First-principles data

According to BEEF-vdW, monoclinic SiTa4 [P2_1/m] (compare: mixture) has a BEEF-vdW formation energy of -0.338 eV/atom, a formation energy uncertainty from the BEEF-vdW ensemble of 0.094 eV/atom, an ensemble uncertainty of the reaction energy for formation from the competing phases of 8 meV/atom and a fraction of the ensemble in which it is lower in energy than the mixture of competing phases of 3 %.